Computed values

AMSET without the carriers' screening of phonons (r2SCAN's bands fitted to HSE06's, with spin-orbit coupling) predicts that cubic barium zirconium oxide has an AMSET-predicted Seebeck coefficient α at nh = 10¹⁹ cm⁻³ and T = 900 K of 631 uV/K, an inverse hole lifetime due to polar phonons in the impurity-free crystal at 900 K of 1104.2 per ps, a relative contribution of polar optical phonons to hole scattering in the pure crystal at 900 K of 97 % and a p-type power factor anisotropy at 900 K (AMSET, best-axis peak over worst-axis value at the same doping) of 1.0.
AMSET without the carriers' screening of phonons (r2SCAN's bands fitted to HSE06's, with spin-orbit coupling) gives tetragonal HgIn4P4S (#82) (temperature: 900, bands: hse06, carriers: holes, doping: 19) an AMSET-predicted Seebeck coefficient α at nh = 10¹⁹ cm⁻³ and T = 900 K of 518 uV/K, an AMSET-calculated p-type power factor maximized over carrier concentration at 900 K of 32.5 μW/(cm K²), a peak thermoelectric power factor (PF) for holes along the most favorable axis calculated with AMSET at 900 K of 35.3 μW/(cm K²), a p-type power factor anisotropy at 900 K (AMSET, best-axis peak over worst-axis value at the same doping) of 1.1 and a ZT_max (p-type, T = 900 K, κph assumed) of 1.53.
AMSET without the carriers' screening of phonons (r2SCAN's bands fitted to HSE06's, with spin-orbit coupling) predicts that stannite Cu2ZnSiTe4 (#121) has an AMSET-predicted Seebeck coefficient α at nh = 10¹⁹ cm⁻³ and T = 900 K of 396 uV/K and an inverse hole lifetime due to polar phonons in the impurity-free crystal at 900 K of 39.7 per ps.
AMSET without the carriers' screening of phonons (r2SCAN's bands fitted to HSE06's, with spin-orbit coupling) gives tetragonal AgCuInGaTe4 (#82) an AMSET-predicted Seebeck coefficient α at nh = 10¹⁹ cm⁻³ and T = 900 K of 408 uV/K, an inverse hole lifetime due to polar phonons in the impurity-free crystal at 900 K of 69.5 per ps and a relative contribution of polar optical phonons to hole scattering in the pure crystal at 900 K of 88 %.
AMSET without the carriers' screening of phonons (r2SCAN's bands fitted to HSE06's, with spin-orbit coupling) predicts that tetragonal MgHg3S4 (#121) (temperature: 900, bands: hse06, carriers: holes, doping: 19) has an AMSET-predicted Seebeck coefficient α at nh = 10¹⁹ cm⁻³ and T = 900 K of 552 uV/K, an AMSET-calculated p-type power factor maximized over carrier concentration at 900 K of 13.3 μW/(cm K²), a peak thermoelectric power factor (PF) for holes along the most favorable axis calculated with AMSET at 900 K of 13.5 μW/(cm K²), a p-type power factor anisotropy at 900 K (AMSET, best-axis peak over worst-axis value at the same doping) of 1.0 and a ZT_max (p-type, T = 900 K, κph assumed) of 0.78.
AMSET without the carriers' screening of phonons (r2SCAN's bands fitted to HSE06's, with spin-orbit coupling) gives hexagonal RbCaAs (#194) (temperature: 900, bands: hse06, carriers: holes, doping: 19) an AMSET-predicted Seebeck coefficient α at nh = 10¹⁹ cm⁻³ and T = 900 K of 266 uV/K, an AMSET-calculated p-type power factor maximized over carrier concentration at 900 K of 2.6 μW/(cm K²), a peak thermoelectric power factor (PF) for holes along the most favorable axis calculated with AMSET at 900 K of 4.5 μW/(cm K²), a p-type power factor anisotropy at 900 K (AMSET, best-axis peak over worst-axis value at the same doping) of 2.8 and a ZT_max (p-type, T = 900 K, κph assumed) of 0.20.
AMSET without the carriers' screening of phonons (r2SCAN's bands fitted to HSE06's, with spin-orbit coupling) predicts that monoclinic BaSn3S4 (#14) (temperature: 900, bands: hse06, carriers: holes, doping: 19) has an AMSET-predicted Seebeck coefficient α at nh = 10¹⁹ cm⁻³ and T = 900 K of 441 uV/K, an AMSET-calculated p-type power factor maximized over carrier concentration at 900 K of 3.4 μW/(cm K²), a peak thermoelectric power factor (PF) for holes along the most favorable axis calculated with AMSET at 900 K of 7.0 μW/(cm K²), a p-type power factor anisotropy at 900 K (AMSET, best-axis peak over worst-axis value at the same doping) of 4.8 and a ZT_max (p-type, T = 900 K, κph assumed) of 0.27.
AMSET without the carriers' screening of phonons (r2SCAN's bands fitted to HSE06's, with spin-orbit coupling) predicts that tetragonal In2AsP (#115) has an AMSET-predicted Seebeck coefficient α at nh = 10¹⁹ cm⁻³ and T = 900 K of 446 uV/K, an inverse hole lifetime due to polar phonons in the impurity-free crystal at 900 K of 78.4 per ps and a relative contribution of polar optical phonons to hole scattering in the pure crystal at 900 K of 85 %.
AMSET without the carriers' screening of phonons (r2SCAN's bands fitted to HSE06's, with spin-orbit coupling) predicts that Ca2PbSnTe4 (R-3m) (temperature: 900, bands: hse06, carriers: holes, doping: 19) has an AMSET-predicted Seebeck coefficient α at nh = 10¹⁹ cm⁻³ and T = 900 K of 297 uV/K, an AMSET-calculated p-type power factor maximized over carrier concentration at 900 K of 1.6 μW/(cm K²), a peak thermoelectric power factor (PF) for holes along the most favorable axis calculated with AMSET at 900 K of 2.3 μW/(cm K²), a p-type power factor anisotropy at 900 K (AMSET, best-axis peak over worst-axis value at the same doping) of 12.0 and a ZT_max (p-type, T = 900 K, κph assumed) of 0.13.
AMSET without the carriers' screening of phonons (r2SCAN's bands fitted to HSE06's, with spin-orbit coupling) gives orthorhombic Ba11(CN2)2N6 (#34) (temperature: 900, bands: hse06, carriers: holes, doping: 19) an AMSET-predicted Seebeck coefficient α at nh = 10¹⁹ cm⁻³ and T = 900 K of 542 uV/K, an AMSET-calculated p-type power factor maximized over carrier concentration at 900 K of 1.3 μW/(cm K²), a peak thermoelectric power factor (PF) for holes along the most favorable axis calculated with AMSET at 900 K of 3.8 μW/(cm K²), a p-type power factor anisotropy at 900 K (AMSET, best-axis peak over worst-axis value at the same doping) of 65.7 and a ZT_max (p-type, T = 900 K, κph assumed) of 0.11.
AMSET without the carriers' screening of phonons (r2SCAN's bands fitted to HSE06's, with spin-orbit coupling) gives orthorhombic Sr3P4 (#43) (temperature: 900, bands: hse06, carriers: holes, doping: 19) an AMSET-predicted Seebeck coefficient α at nh = 10¹⁹ cm⁻³ and T = 900 K of 570 uV/K, an AMSET-calculated p-type power factor maximized over carrier concentration at 900 K of 5.6 μW/(cm K²), a peak thermoelectric power factor (PF) for holes along the most favorable axis calculated with AMSET at 900 K of 8.1 μW/(cm K²), a p-type power factor anisotropy at 900 K (AMSET, best-axis peak over worst-axis value at the same doping) of 2.2 and a ZT_max (p-type, T = 900 K, κph assumed) of 0.45.
AMSET without the carriers' screening of phonons (r2SCAN's bands fitted to HSE06's, with spin-orbit coupling) gives orthorhombic MgAl2SiN4 (#31) (temperature: 900, bands: hse06, carriers: holes, doping: 19) an AMSET-predicted Seebeck coefficient α at nh = 10¹⁹ cm⁻³ and T = 900 K of 573 uV/K, an AMSET-calculated p-type power factor maximized over carrier concentration at 900 K of 5.7 μW/(cm K²), a peak thermoelectric power factor (PF) for holes along the most favorable axis calculated with AMSET at 900 K of 10.0 μW/(cm K²), a p-type power factor anisotropy at 900 K (AMSET, best-axis peak over worst-axis value at the same doping) of 3.6 and a ZT_max (p-type, T = 900 K, κph assumed) of 0.45.
AMSET without the carriers' screening of phonons (r2SCAN's bands fitted to HSE06's, without spin-orbit coupling) predicts that monoclinic Cu2Ga2TeSe3 (#5) (temperature: 900, bands: hse06, carriers: holes, doping: 19) has an AMSET-predicted Seebeck coefficient α at nh = 10¹⁹ cm⁻³ and T = 900 K of 520 uV/K.
AMSET without the carriers' screening of phonons (r2SCAN's bands fitted to HSE06's, with spin-orbit coupling) gives greenockite (cadmium monosulfide) (temperature: 900, bands: hse06, carriers: holes, doping: 19) an AMSET-predicted Seebeck coefficient α at nh = 10¹⁹ cm⁻³ and T = 900 K of 542 uV/K, an AMSET-calculated p-type power factor maximized over carrier concentration at 900 K of 14.0 μW/(cm K²), a peak thermoelectric power factor (PF) for holes along the most favorable axis calculated with AMSET at 900 K of 14.7 μW/(cm K²), a p-type power factor anisotropy at 900 K (AMSET, best-axis peak over worst-axis value at the same doping) of 1.1 and a ZT_max (p-type, T = 900 K, κph assumed) of 0.75.